Computed values

Ca<sub>2</sub>CeO<sub>4</sub> (Pbam)
functional: a calculation of effective masses (r2SCAN on HSE06's structure, without spin-orbit coupling)
energy separation to the next conduction band at the CBM: 0.00 eV
minimum VB1–VB2 splitting over states near the VBM: 0.03 eV
smallest principal effective mass of holes: 3.06 m₀
hole effective mass in the heaviest direction: 3.74 m₀
magnitude of the exchange splitting of the valence band edge: 0.00 eV
energy separation to the next band at the valence band maximum: 0.21 eV

Ca<sub>2</sub>Ti<sub>3</sub>O<sub>8</sub> (C2/m)
functional: r2SCAN meta-GGA
energy separation to the next conduction band at the CBM: 0.23 eV
minimum VB1–VB2 splitting over states near the VBM: 0.11 eV
smallest principal effective mass of holes: 1.99 m₀
hole effective mass in the heaviest direction: 2.70 m₀
magnitude of the exchange splitting of the valence band edge: 0.00 eV
energy separation to the next band at the valence band maximum: 0.28 eV

SrSmAlO4 (I4mm)
functional: r2SCAN+rVV10
energy separation to the next conduction band at the CBM: 1.75 eV
minimum VB1–VB2 splitting over states near the VBM: 0.05 eV
smallest principal effective mass of holes: 0.91 m₀
hole effective mass in the heaviest direction: 39.97 m₀
magnitude of the exchange splitting of the valence band edge: 0.00 eV
energy separation to the next band at the valence band maximum: 0.13 eV

Föppl-structure lithium peroxide
functional: r2SCAN meta-GGA
energy separation to the next conduction band at the CBM: 2.43 eV
minimum VB1–VB2 splitting over states near the VBM: 0.00 eV
smallest principal effective mass of holes: 3.01 m₀
hole effective mass in the heaviest direction: 4.36 m₀
magnitude of the exchange splitting of the valence band edge: 0.00 eV
energy separation to the next band at the valence band maximum: 0.18 eV

Mg<sub>5</sub>CdS<sub>6</sub> (C2/m)
functional: r2SCAN meta-GGA
energy separation to the next conduction band at the CBM: 2.20 eV
minimum VB1–VB2 splitting over states near the VBM: 0.41 eV
smallest principal effective mass of holes: 0.33 m₀
hole effective mass in the heaviest direction: 2.29 m₀
magnitude of the exchange splitting of the valence band edge: 0.00 eV
energy separation to the next band at the valence band maximum: 0.52 eV

Bi<sub>3</sub>W<sub>2</sub>SbO<sub>12</sub> (P1)
functional: r2SCAN+rVV10
energy separation to the next conduction band at the CBM: 1.00 eV
minimum VB1–VB2 splitting over states near the VBM: 0.59 eV
smallest principal effective mass of holes: 1.70 m₀
hole effective mass in the heaviest direction: 17.63 m₀
magnitude of the exchange splitting of the valence band edge: 0.00 eV
energy separation to the next band at the valence band maximum: 0.66 eV

InGaAl2O6 (C2/c)
functional: r2SCAN meta-GGA
energy separation to the next conduction band at the CBM: 2.81 eV
minimum VB1–VB2 splitting over states near the VBM: 0.39 eV
smallest principal effective mass of holes: 1.05 m₀
hole effective mass in the heaviest direction: 19.49 m₀
magnitude of the exchange splitting of the valence band edge: 0.00 eV
energy separation to the next band at the valence band maximum: 0.63 eV

Cu<sub>2</sub>CdSiSe<sub>4</sub> (Pmn2<sub>1</sub>)
functional: r2SCAN+rVV10
energy separation to the next conduction band at the CBM: 0.80 eV
minimum VB1–VB2 splitting over states near the VBM: 0.05 eV
smallest principal effective mass of holes: 0.38 m₀
hole effective mass in the heaviest direction: 1.85 m₀
magnitude of the exchange splitting of the valence band edge: 0.00 eV
energy separation to the next band at the valence band maximum: 0.13 eV

orthorhombic perovskite calcium titanate
functional: r2SCAN+rVV10
energy separation to the next conduction band at the CBM: 0.01 eV
minimum VB1–VB2 splitting over states near the VBM: 0.00 eV
smallest principal effective mass of holes: 2.63 m₀
hole effective mass in the heaviest direction: 3.41 m₀
magnitude of the exchange splitting of the valence band edge: 0.00 eV
energy separation to the next band at the valence band maximum: 0.02 eV

silica (I-42d)
functional: r2SCAN+rVV10
energy separation to the next conduction band at the CBM: 3.08 eV
minimum VB1–VB2 splitting over states near the VBM: 0.00 eV
smallest principal effective mass of holes: 4.62 m₀
hole effective mass in the heaviest direction: 6.03 m₀
magnitude of the exchange splitting of the valence band edge: 0.00 eV
energy separation to the next band at the valence band maximum: 0.00 eV

zinc thioaluminate (I-4)
functional: r2SCAN meta-GGA
energy separation to the next conduction band at the CBM: 0.10 eV
minimum VB1–VB2 splitting over states near the VBM: 0.00 eV
smallest principal effective mass of holes: 1.88 m₀
hole effective mass in the heaviest direction: 2.11 m₀
magnitude of the exchange splitting of the valence band edge: 0.00 eV
energy separation to the next band at the valence band maximum: 0.31 eV

Bi<sub>3</sub>InTa<sub>4</sub>O<sub>16</sub> (P2)
functional: r2SCAN+rVV10
energy separation to the next conduction band at the CBM: 1.03 eV
minimum VB1–VB2 splitting over states near the VBM: 0.02 eV
smallest principal effective mass of holes: 1.19 m₀
hole effective mass in the heaviest direction: 10.22 m₀
magnitude of the exchange splitting of the valence band edge: 0.00 eV
energy separation to the next band at the valence band maximum: 0.36 eV